Simulation summary

Crystal & Symmetry & Case & Method & Calculated energy gap [eV] \\
\hline
Mn-Sn-Bi compound MnSnBi & Fmmm & -2.25% (010) biaxial strain & PBEsol & 0.00 \\
Sn3Ge5S4Se4 & - & sheet, in-plane ε_xx = ε_yy = +2% & HSE06 & 1.34 \\